First-principles data

Task: estimate the DFT-PBEsol result for wurtzite ZnO containing 25 at.% cadmium relative to total cations ((0001) film at +2% biaxial strain, one quasi-random Zn36Cd12O48 cell, single domain) (remark: not checked against measurements; the gap is narrow, which makes responses unsure).
Answer: C11 176 GPa, C12 108 GPa, C13 98 GPa, C33 147 GPa and C44 34 GPa

Q: What does DFT (LDA) give for wurtzite AlN with Sc on 16.7% of the cation sites ((0001) film at -2% biaxial strain, one quasi-random Al40Sc8N48 cell, single domain) (remark: not checked against measurements)?
A: The C11 is 370 GPa, the C12 is 172 GPa, the C13 is 136 GPa, the C33 is 329 GPa and the C44 is 93 GPa.

Task: estimate the r2SCAN+rVV10 result for wurtzite GaN containing 25 at.% scandium relative to total cations ((0001) film at 0% biaxial strain, one quasi-random Ga36Sc12N48 cell, single domain) (remark: not checked against measurements).
Answer: C11 302 GPa, C12 143 GPa, C13 121 GPa, C33 269 GPa and C44 81 GPa

Task: estimate the DFT (LDA) result for wurtzite AlN with Mg on 12.5% of the cation sites and Sn on 12.5% of the cation sites (stress-free, one quasi-random Al36Mg6Sn6N48 cell, single domain) (remark: not checked against measurements).
Answer: C11 339 GPa, C12 132 GPa, C13 107 GPa, C33 309 GPa and C44 97 GPa